PBE run on Fe4Co in R-3m, (10-11) surface, 8.3 Å film (remark: doubtful) finished: work function = 4.3 eV
PBE run on MoN, (11-20) film, about 7 Å thick, with V for the outermost Mo finished: mean distance to the nearest neighbour = 2.080 Å, height between the outermost atoms = 5.469 Å, distance from a replaced site to the nearest atom of the rest of the film = 1.987 Å
PBE run on V3Al3C4O4 in No. 6, Vac_C (q = 0) center (site 2 of 4), 28-atom cell (remark: doubtful: the average over energy may be far from the value at the Fermi level itself, and can even change the other way) finished: density of states within about 0.4 eV of the Fermi level = 0.353 states/eV per atom
PBE+D3(BJ) run on InAl2PAs2 in Imm2, (100) surface, 4.1 Å film finished: electron affinity = 3.7 eV